[GW (G0W0 from r²SCAN)] Sn5S2Se2Te (R3m), -0.8% biaxial strain in the (10-10) plane (remark: doubtful: the cells may differ in a second way, such as a distortion that only some of them made, so their differences needn't come from the stated change): calculated E_g (direct) = 0.216 eV